According to r2SCAN meta-GGA, interstitial O at the asymmetric 52.2° grain boundary (3 -4 0)/(2 -11 10) (Σ75) in CsCl-type RuAl (site ranked 2 of 127 from the most stable by a learned potential, 0.75 solute atoms per nm²) (remark: not checked against measurements; it moved off that site as it relaxed) has an E(segregated) − E(most stable site in bulk RuAl) of -1.89 eV.